crystal & space group & method & magnetic moment [μB/atom] \\
\hline
matlockite-type CaClF & - & r²SCANh & 0.0 \\
RbNa2Bi & Fm-3m, cubic & DFT-r2SCAN & 0.0 \\
MnThTe3 & Cmcm & r²SCAN+rVV10 & 0.0 \\
YCoC & P42/mmc & DFT-r2SCAN & 0.0 \\